Calculations on Mn2VSbO6 (Pnma) with r2SCAN+U yield a highest magnetic moment on any atom of 4.05 Bohr magnetons, a magnetisation μ0M of 0.00 T and an energy of the lowest non-ferromagnetic order relative to the ferromagnetic state of -13 meV per magnetic atom.

Calculations on CrTi2O5 (C2/c) with DFT-r2SCAN yield a highest magnetic moment on any atom of 2.34 Bohr magnetons, a magnetisation μ0M of 0.28 T and an energy of the lowest non-ferromagnetic order relative to the ferromagnetic state of 22 meV per magnetic atom.

With r2SCAN+U, we obtain for NiVO4 (C2/m) a highest magnetic moment on any atom of 1.67 Bohr magnetons, a magnetisation μ0M of 0.00 T and an energy of the lowest non-ferromagnetic order relative to the ferromagnetic state of -1 meV per magnetic atom.

With DFT-r2SCAN, we obtain for Mn3C (Pnma) (remark: the magnetic order is undecided) a highest magnetic moment on any atom of 2.86 Bohr magnetons, a magnetisation μ0M of 0.73 T and a magnitude of the spin polarization at the Fermi level of 18 %.